Computed values

A surface Mo atom (bonded to H and 10 Mo; level with the adsorbate-free surface's top heavy atom; one of 2 alike) beside the adsorbed product of the step SiH3(NiPr2) → SiH3* + NiPr2* on bare Mo(110) (coverage 0.89 per nm²) was studied in r2SCAN+rVV10 (remark: the product may have lower forms), where its bond length Mo-H equals 2.08 Å, its shortest bond length Mo-Mo equals 2.61 Å and its longest bond length Mo-Mo equals 3.13 Å.
vacancy-compensated antipolar Pbca-HfO2 (6.25 cation% Y, 3.12 cation% Si, 1.56% of O sites vacant) (stress-free, one quasi-random Hf29Y2SiO63 cell) was studied in r2SCAN+rVV10, where its mean Bader charge of Y equals 2.25 e, its mean Bader charge of Hf equals 2.73 e, its mean Bader charge of Si equals 3.30 e and its mean Bader charge of O equals -1.38 e.
A Ti atom (bonded to 4 O, and to O of the surface) of intact adsorbed Ti(OMe)4 on a-Al2O3 with OH coverage of 7.2 nm⁻² (coverage 0.90 per nm²) was studied in r2SCAN+rVV10 (remark: one small patch, and a learned potential made the glass; the surface is metastable, as it has a lower form), where its shortest bond length Ti-O equals 1.77 Å, its longest bond length Ti-O equals 1.95 Å, its bond length Ti-O (to the surface) equals 2.36 Å and its height above the adsorbate-free surface's top heavy atom equals 0.0 Å.
Within harmonic transition-state theory on r2SCAN+rVV10//rev-vdW-DF2, the surface reaction SiSiSi_ads → Si2_ads + Si_ads on single-crystal Ir(211) (remark: the same calculation in rev-vdW-DF2 missed its lab check on barriers; an adsorbate's atoms are at most weakly bonded to each other; the barrier may be too low, as DFT didn't follow the whole path) is found to have a log10 of the forward rate constant in s⁻¹ (200 °C) of 5.8, a log10 of the forward rate constant in s⁻¹ (300 °C) of 7.1 and a log10 of the forward rate constant in s⁻¹ (400 °C) of 7.9.
Within optB88-vdW//rev-vdW-DF2, the reaction Rh(EtCp)(CO)2* + O* → Rh(CO)2* + cyclo[C(CH2CH3)(O)CHCHCHCH]* on Rh(111) (remark: this method puts whole depositions too far uphill) is found to have a reaction energy (each species adsorbed separately) of 0.44 eV.
the gas-phase dissociative ionization e⁻ + RuOCl4 → RuCl4 + O⁺ + 2 e⁻ was studied in r2SCAN-D4//ωB97X-D3(BJ) (remark: not checked against measurements; a ground state's spin is unsure), where its thermochemical threshold energy at 0 K equals 17.33 eV.
An O atom (bonded to 3 Ga; 2.89 Å from the defect) at an O vacancy holding one H (charge +1; as H on metal; the missing O was bonded to 3 In and 1 Ga; nearest metals Ga at 1.9 Å, In at 2.5 Å, In at 2.5 Å, In at 2.6 Å and Ga at 3.3 Å) in low-density a-InGaZnO4 model with ρ = 5.53 g·cm⁻³ was studied in r²SCAN (remark: not checked against measurements; a learned potential made the glass; without the cell's charged background, about 0.2 eV higher per unit of positive charge; with the core hole its sign may differ), where its initial-state O 1s binding-energy shift (relative to its element's mean in the defect-free film) equals 0.09 eV and its initial-state O 1s binding-energy shift (relative to the same atom without the defect) equals -0.06 eV.
Within ωB97M-V//ωB97X-D3(BJ), gaseous InCl3(PMe3) (name: trichloro(trimethylphosphine)indium) is found to have a In 5s share of the extra electron's orbital in the relaxed anion of 42 %, a Cl 3p share of the extra electron's orbital in the relaxed anion of 33 %, a In 5p share of the extra electron's orbital in the relaxed anion of 18 %, a share of the extra electron's orbital in the relaxed anion that lies outside the free atoms' occupied shells of 4 % and a root-mean-square radius of the extra electron's orbital in the relaxed anion of 2.3 Å.
Within optB88-vdW//rev-vdW-DF2, an adlayer of CH3C on Ni/Si-terminated NiSi(111) (1.16 nm² cell) (remark: not checked against measurements) is found to have a mean formation energy per adsorbate (0.9 per nm², against CH4(g) and H2(g)) of 1.54 eV, a mean formation energy per adsorbate (3.5 per nm², against CH4(g) and H2(g)) of 1.67 eV and a mean formation energy per adsorbate (5.2 per nm², against CH4(g) and H2(g)) of 1.69 eV.
Within r2SCAN+rVV10, the reaction Mo(CO)6 → Mo(CO)5* + CO* at a full inhibitor layer of acetylacetone (enol) (bound by Hacac → C5H7O2* + ½ H2; 2.7 per nm²), less one molecule per cell, on W(110) (clean surface) (1.48 nm² cell) (remark: not checked against measurements) is found to have a transition-state energy (relative to the separated reactants) of -4.96 eV, an activation barrier (from the adsorbed state) of 0.50 eV, a shift of the transition-state energy by the inhibitor (inhibited less uninhibited surface, each at its best site) of 0.64 eV and a reaction energy (from the separated reactants to the adsorbed products) of -4.97 eV.
[RhCl(H2O)5]²⁺ + Cl⁻ = [RhCl2(H2O)4]⁺ + H2O in aqueous solution was studied in ωB97M-V/SMD//B3LYP-D4 with 12 explicit outer waters plus a DLPNO-CCSD(T) correction found without them (remark: the same calculation in ωB97M-V/SMD missed its lab check; the method's mean absolute error on like measurements is 2.3 log units), where its log10 of the binding constant at 25 °C equals 4.2.
Within PBE0-D3(BJ), the gas-phase reaction BH3(thf) → BH3 + THF (thf: tetrahydrofuran) (remark: this method missed its lab check) is found to have a bond dissociation enthalpy at 298 K of 92.3 kJ/mol and a reaction entropy at 298 K and 1 bar of 148 J/(mol K).
the reaction Ti(N(CH3)2)2(NH2)Cl* → Ti(N(CH3)2)2(NH)Cl* + H* on N/Ti-terminated TiN(100) was studied in rev-vdW-DF2 (remark: this method puts whole depositions too far uphill), where its reaction energy (each species adsorbed separately) equals 0.47 eV.
Within LDA, Gd-doped layered hexagonal AlN (25% of cation sites, layers held flat) (stress-free, one quasi-random Al36Gd12N48 cell) (remark: not checked against measurements) is found to have an energy relative to the wurtzite phase of 234.1 meV per formula unit.
Within LDA, perovskite-type SrTiO3 ((111) film at -3% biaxial strain, space group C2/m, pseudocubic axes a ≤ b ≤ c) (remark: the same calculation in PBEsol on the r2SCAN+rVV10 structure missed its lab check) is found to have an optical permittivity along a of 6.27, an optical permittivity along b of 6.39 and an optical permittivity along c of 6.39.
The reaction SiH4(g) → SiH3* + H* (dissociative adsorption) at facing atoms of two dimer rows (bare Si and bare Si) on clean Si(001)-2×1 (2.36 nm² cell) was studied in HSE06-D3(BJ)//r2SCAN+rVV10 (remark: not checked against measurements; a state with two lone dangling bonds may have a lower, spin-polarized form), where its reaction energy (from the separated reactants to the product) equals -2.06 eV.
the dissociative (e,2e) reaction of gas-phase BHBr leading to neutral BBr and the H⁺ ion was studied in r2SCAN-D4//ωB97X-D3(BJ) (remark: not checked against measurements), where its thermochemical threshold energy at 0 K equals 16.67 eV.
Al impurity replacing Hf at the 180° DW on (110) in the polar o-phase (Pca2_1) of HfO2 (with the tetragonal pattern reversed and the polar layers in register, charge -1, defect at (0, 0, 0) of the non-polar parent's cell, one defect per 73 Å² of wall, wall moving with oxygen crossing the cation plane) was studied in HSE06 on r2SCAN+rVV10 geometries (remark: not checked against measurements; depends on the cell's width), where its barrier for the same area of wall without the defect equals 0.308 eV.
Within rev-vdW-DF2, HMe-amd adsorbed on Co/Si-terminated CoSi(100) (HMe-amd: N,N'-dimethylacetamidine) is found to have a shortest bond from adsorbate N to surface Si of 1.77 Å, a shortest bond from adsorbate C to surface Co of 2.04 Å, a shortest bond from adsorbate N to surface Co of 1.98 Å, a longest C-N bond length within the adsorbate of 1.47 Å and a C-C bond length within the adsorbate of 1.51 Å.
Within r²SCAN, an O atom (bonded to 2 Ga and 2 Zn; 2.80 Å from the defect) at interstitial H (charge +1; as a hydroxyl; nearest metals Zn at 2.3 Å, Ga at 2.4 Å, Ga at 2.8 Å, Zn at 3.0 Å and Zn at 3.1 Å) in amorphous Ga-Zn mixed oxide with a molar Ga-to-Zn ratio of 1:2 (remark: not checked against measurements; a learned potential made the glass; includes a lasting rearrangement of the glass; without the cell's charged background, about 0.2 eV higher per unit of positive charge; with the core hole its sign may differ) is found to have an initial-state O 1s binding-energy shift (relative to its element's mean in the defect-free film) of 0.68 eV and an initial-state O 1s binding-energy shift (relative to the same atom without the defect) of 0.04 eV.
an m-ZrO2 (001) slab in vacuum (P21/c, 6 cation layers) (with 1 × (O replaced by NH) on each face per 27 Å² cell) was studied in HSE06 on r2SCAN+rVV10 geometries (remark: not checked against measurements; sensitive to the arrangement of H), where its magnitude of the difference between its faces' vacuum levels equals 0.00 eV and its change in ionisation energy from the bare film (from the bulk band edge, mean of both faces) equals -0.97 eV.
the reaction Ir(cyclo[CH2CH2CHCHCH2CHCHCH])* → Ir* + cyclo[CH2CH2CHCHCH2CHCHCH]* on Al/Ir-terminated IrAl(110) was studied in RPBE//rev-vdW-DF2, where its activation barrier from the adsorbed reactant equals 2.89 eV.
Within HSE06, N_O in amorphous In-Zn oxide (In:Zn = 1:5) (at an O site originally bonded to Zn at 1.93 Å, Zn at 1.99 Å, Zn at 2.04 Å, Zn at 2.07 Å, Fermi level at the conduction band minimum, against ½N2 and ½O2) (remark: a learned potential made the glass; not checked against measurements, and a related check on crystals missed; a single hole may be bound too weakly; one site in one model) is found to have a formation energy (charge 0) of 4.93 eV.
Within PBEsol, the band of the symmetric C-H stretch of CH3 bonded to N (2 modes per cell) at the reacting site after the step SiMe3(NMe2) → SiMe3* + NMe2* on bare AlN(10-10) (0.9 nm² cell) (remark: not checked against measurements; the product may have lower forms; rough, from few k-points) is found to have an infrared intensity (per cell, summed over both in-plane directions) of 340 km/mol.